Crystal; Space group; Case; Theory; Remark; Heat of formation [eV per atom]; observed
Bi2 O10 Te3; C2/c, no. 15; -; MACE-MPA-0 (machine-learned potential); doubtful: it relaxed to a cell whose proportions differ from the given one's by over 8%; -1.25; -
As3 Li1 O8; C2/m, no. 12; -; RPA@r²SCAN; -; -1.48; -
P1 Te1 Y1 Zn1; R-3m, no. 166; -; r²SCAN+D3(BJ); -; -1.04; -
tin bismuth telluride SnBiTe3; R-3, no. 148; -; PBEsol+D3; doubtful: it includes the strain energy of another functional's geometry; -0.14; -
Ag2MgSiS4; Pmn21; -; DFT-PBEsol; -; -0.67; -
Mn8Ga intermetallic; I4/mmm, no. 139; -; MACE-MPA-0 (machine-learned potential); -; -0.04; -
Cs3RbCl4; Im-3m; -; DFT-PBEsol; -; -1.98; -
Ag1 Ba1 Ge1 Na1 S4; I-4, no. 82; -; DFT-PBEsol; -; -1.01; -
cobalt platinum silicide CoPtSi; P63/mmc, no. 194; -; optB88-vdW; doubtful: it includes the strain energy of another functional's geometry; -0.33; -
RuPt2AgAu4; R-3m; -; MACE-MPA-0 (machine-learned potential); -; 0.21; -
C5 Nb1 Si4; R3m, no. 160; -; MACE-MPA-0 (machine-learned potential); -; -0.13; -
copper indium sulfide CuIn2S4; I-4, no. 82; -; MACE-MPA-0 (machine-learned potential); -; -0.40; -
thallium copper selenide Tl2Cu3Se4; Fmmm, no. 69; -; DFT-PBEsol; -; -0.11; -
Ge2 Te1; C2/m, no. 12; -; PET-OMat-S (machine-learned potential); -; 0.08; -
La2FeRu2Ni; C2/m; -; DFT-PBEsol; -; -0.14; -
hafnium tantalum tungsten sulfide Hf2TaWS8; P3m1, no. 156; -; rVV10; -; -1.24; -
C1 O2; P42/mnm, no. 136; -; WC; doubtful: it includes the strain energy of another functional's geometry; 0.06; -
RbTiSe2; C2/c; -; LAK; doubtful: it includes the strain energy of another functional's geometry; -1.41; -
Ge3 O8 Zr1; C2/m, no. 12; -; DFT (LDA); -; -2.35; -
Se3 Sn1 Te3 Zr2; P3m1, no. 156; -; HSE06+D3(BJ); doubtful: it includes the strain energy of another functional's geometry; -0.93; -
Ca4 Cl1 Sb1 Se2; I4/mmm, no. 139; -; SCAN+rVV10; -; -1.99; -
C7 Ge9; P3m1, no. 156; -; rev-vdW-DF2; -; 0.72; -
B1 C2 Sc2 W2; P1, no. 1; -; r²SCAN+SOC; doubtful: it includes the strain energy of another functional's geometry; -0.43; -
titanium tantalum vanadium carbide TiTaV2C4; C2/m, no. 12; -; DFT-PBEsol; -; -0.66; -
AuCu3 intermetallic; Pmm2, no. 25; -; DFT (LDA); doubtful: it includes the strain energy of another functional's geometry; 0.03; AuCu3 (phase not stated): formation enthalpy = -6.84 kcal/mol, or -0.0742 eV/atom (298.15 K)
La2OsRu2Ni intermetallic; C2/m, no. 12; -; MACE-MPA-0 (machine-learned potential); -; -0.21; -
Ba3In2O5Se; P4/mmm; -; DFT (LDA); doubtful: it includes the strain energy of another functional's geometry; -2.32; -
Cd2 Hg3 S3 Se2; Imm2, no. 44; -; DFT-PBEsol; -; -0.34; -
tin cadmium sulfide Sn2CdS3; Cmmm, no. 65; Cmmm configuration; DFT-HSE06; doubtful: it includes the strain energy of another functional's geometry; -0.42; -
AuNi2In2; I4mm; -; PET-OMat-S (machine-learned potential); -; 0.04; -
LaZn2In; Fm-3m; -; PET-OMat-S (machine-learned potential); -; -0.40; -
Ti3Cu5 intermetallic; Cmmm, no. 65; -; DFT-r2SCAN; doubtful: it includes the strain energy of another functional's geometry; 0.00; -